Calculated properties

- Gd1 K1 Na1 Nb1 O5(001) slab (space group P4/nmm, tetragonal), half a layer of K termination above O, from the bulk band edges: HSE06 hybrid DFT electron affinity -0.04 eV
- beta-Ga₂O₃ (space group C2/m, monoclinic), Be_{Ga}-Li_{Ga} associate: HSE06 hybrid DFT (remark: the host may rearrange around Be_Ga–Li_Ga(+1)) net spin moment (charge +1) 2 μB
- Si2 Ta1(001) slab (space group I4/mmm, tetragonal), Si termination above Ta: r2SCAN meta-GGA outer atoms move out from slab middle (Si) -0.28 Å
- As2 O6 Pb1 (space group P3̄1m, trigonal), Oᵢ: DD-RSH-CAM transition level above valence band (+1/0) 0.98 eV, transition level below conduction band (+1/0) 3.98 eV, transition level above valence band (0/-1) 2.76 eV, transition level below conduction band (0/-1) 2.20 eV, transition level above valence band (-1/-2) 3.26 eV, transition level below conduction band (-1/-2) 1.69 eV
- K-phase YSiO₂N (space group C2/c, monoclinic), P_{Si}, site 8f at 0.08 0.17 0.63, in the growth that favours it most: r2SCAN with HSE06 band edges (remark: further charges may be stable; By its imaginary polar vibration the perfect crystal would distort at 0 K, and these numbers are for the undistorted form) formation energy with Fermi level in mid gap -0.13 eV
- Ge1 Nb2 Te4 (space group P2₁/c, monoclinic), Br_{Te}, site 4e at 0.37 0.74 0.12, in the growth that favours it most: r2SCAN+rVV10 with HSE06 band edges formation energy with Fermi level at valence band top (charge +1) 0.93 eV, formation energy with Fermi level at valence band top (charge 0) 1.06 eV
- Ca3 Hf1 N6 Zr2 (space group C2/m, monoclinic), Hᵢ: r2SCAN with HSE06 band edges transition level below conduction band (+1/0) 0.00 eV
- Fe1 Pd2(001) slab (space group I4/mmm, tetragonal), Pd termination above Fe: r2SCAN meta-GGA surface energy 1.41 J/m²
- Cu₀.₇₅Ag₀.₂₅AlSe₂ (space group I4̄2d, tetragonal), random mixed crystal: r2SCAN meta-GGA mean nearest neighbour distances (Cu–Se) 2.43 Å, mean nearest neighbour distances (Ag–Se) 2.62 Å
- NiMnSe2 (space group P-3m1), (10-12) surface, ending in Se over NiMn: r2SCAN meta-GGA moment within spheres of topmost atoms (Mn) 4.25 μB, moment within spheres of topmost atoms (Ni) 1.15 μB
- β-Si₃N₄, Vac_{Si}-Oᵢ associate: r2SCAN meta-GGA (remark: v_Si–O_i(0) can rearrange into a lower defect; v_Si–O_i can rearrange into a lower defect) metastable transition level above valence band (+1/0) -0.07 eV
- Al1 Mn2 Ta1(100) slab (space group Fm3̄m, cubic), 2 Mn termination above TaAl and, on the other side, TaAl termination above 2 Mn: r2SCAN meta-GGA mean surface energy 2.11 J/m², mean tensile surface stress averaged over directions 2.8 N/m